{"formula": "Ti3As", "sg": "I-4", "case": "vanadium incorporated on the Ti sublattice (next to 2 As and 10 Ti), substitution level 1/24", "xc": "r2SCAN+D3(BJ)-ATM", "remark": "doubtful: it includes the strain energy of another functional's geometry", "substitution energy [eV]": 0.49}
{"formula": "RbMg4Sb3", "sg": "R-3m", "case": "In incorporated on the Mg sublattice (In_Mg) (4-fold site), substitution level 1/16", "xc": "MACE-MPA-0 (machine-learned potential)", "substitution energy [eV]": 0.86}
{"formula": "CrAuSe4", "sg": "P2/m", "case": "Nb substituting for Cr, 1 in 4", "xc": "SevenNet-l3i5 (machine-learned potential)", "substitution energy [eV]": -0.53}
{"formula": "Mo6GaSi", "sg": "Pm-3", "case": "In incorporated on the Si sublattice (In_Si), substitution level 1/4", "xc": "N12", "remark": "doubtful: it includes the strain energy of another functional's geometry", "substitution energy [eV]": 2.40}
{"formula": "Ga2Al3P5", "sg": "C2", "case": "Si incorporated on the Al sublattice (Si_Al) (site 2 of 2), substitution level 1/9", "xc": "DFT-r2SCAN", "substitution energy [eV]": 2.13}
{"formula": "PNO", "sg": "Cc", "case": "S incorporated on the O sublattice (S_O), substitution level 1/12", "xc": "DFT (LDA)", "remark": "doubtful: it includes the strain energy of another functional's geometry", "substitution energy [eV]": 3.68}
{"formula": "Sn5Ge7", "sg": "P-4m2", "case": "In incorporated on the Ge sublattice (In_Ge) (site 4 of 4), substitution level 1/14", "xc": "r2SCAN+SOC", "remark": "doubtful: it includes the strain energy of another functional's geometry", "substitution energy [eV]": 0.27}
{"formula": "TaFeAs", "sg": "Pnma", "case": "Mo incorporated on the Ta sublattice (Mo_Ta), substitution level 1/8", "xc": "N12", "remark": "doubtful: it includes the strain energy of another functional's geometry", "substitution energy [eV]": 0.72}
{"formula": "N2H3I3", "sg": "P2_1/m", "case": "Ge incorporated on the N sublattice (Ge_N) (4-fold site), substitution level 1/8", "xc": "r2SCAN+rVV10", "remark": "doubtful: it includes the strain energy of another functional's geometry", "substitution energy [eV]": -2.22}
{"formula": "Cs2AlF5", "sg": "P4/mmm", "case": "Ga incorporated on the Al sublattice (Ga_Al), substitution level 1/4", "xc": "DFT-PBEsol", "substitution energy [eV]": 3.50}
{"formula": "Ca2AgO6At", "sg": "R3", "case": "Te incorporated on the At sublattice (Te_At), substitution level 1/4", "xc": "r2SCAN+D3(BJ)-ATM+SOC", "remark": "doubtful: it includes the strain energy of another functional's geometry", "substitution energy [eV]": -4.09}
{"formula": "RbKFe2Se4", "sg": "C2", "case": "Sb incorporated on the Se sublattice (Sb_Se) (5-fold site), substitution level 1/16", "xc": "DFT-PBEsol", "remark": "doubtful", "substitution energy [eV]": 1.82}